DFT results

We ran r²SCAN on an O atom (neighbours Ga at 1.83 Å (which has 4 O), In at 2.18 Å (5 O), In at 2.19 Å (5 O); 2.42 Å from the defect) at interstitial H (charge 0; as H on metal; nearest metals In at 2.3 Å, Ga at 3.1 Å, In at 3.1 Å, Zn at 3.2 Å and In at 3.2 Å) in low-density amorphous InGaZnO4 (5.24 g/cm³) (remark: a learned potential made the glass; this form is never the stable one in HSE06) and found that its site-projected s spin magnetisation (PAW sphere) is 0.003 electrons and its np↑ − np↓ within the atomic PAW sphere is 0.085 electrons.

We ran ωB97M-V//r2SCAN+rVV10 on the reaction O-H* + HfCp(NMe2)3 → O-Hf(C5H5)(NMe2)2* + HNMe2 (HfCp(NMe2)3 = (cyclopentadienyl)tris(dimethylamido)hafnium) at a full inhibitor layer of butyltrihydroxysilane (bound by Si(nBu)(OH)3 + H* → SiC4H11O2* + H2O; 2.8 per nm²) on amorphous SiO2 with 4.1 OH per nm² (1.45 nm² cell) (remark: not checked against measurements; one patch of a glass that a learned potential made; the slab has a lower form) and found that its reaction energy to the adsorbed products, relative to the separated reactants is -0.33 eV.

When the reaction Ru(tmm)(CO)3 → Ru(tmm)(CO)2* + CO (Ru(tmm)(CO)3 = tricarbonyl(trimethylenemethane)ruthenium) at a full inhibitor layer of (dimethylamino)trimethylsilane (bound by SiMe3(NMe2) + H* → SiC3H9* + C2H7N; 2.5 per nm²), less one molecule per cell, on amorphous HfO2 with 6.7 OH per nm² (1.19 nm² cell) is calculated with r2SCAN+rVV10 (remark: not checked against measurements; an unconfirmed saddle; one patch of a glass that a learned potential made; the top may be a constrained point on the way into the layer), the ΔE‡ relative to the separated reactants is 1.08 eV, the ETS − EIS, with the adsorbed state as initial state (IS) is 1.86 eV and the inhibitor-induced shift in transition-state energy (inhibited minus uninhibited surface, each at its best site) is 0.38 eV.

We ran harmonic transition-state theory on RPBE//rev-vdW-DF2 on decomposition of surface-bound CO into carbon and O adatoms on Ru(10-11) and found that its log10(kf/s⁻¹) at 200 °C is -5.6, its log10(kf/s⁻¹) at 300 °C is -2.5, its log10(kf/s⁻¹) at 400 °C is -0.3, its base-10 logarithm of the per-site reverse rate constant in s⁻¹ at 300 °C and unit coverages is -6.4 and its log10 of the reaction probability per incident gas molecule at 300 °C is -4.5.

We ran rev-vdW-DF2 on the band of the Si-H stretch of SiH bonded to three Si (one mode per cell) at the reacting site after the step GeH4(g) → GeH3* + H* (at an adatom and the nearest rest atom (bare Si and bare Si)) on clean Si(111)-2×2 with adatoms (1.5 nm² cell) (remark: the product may have lower forms) and found that its d_avg of the bonds involved in the stretching mode is 1.508 Å.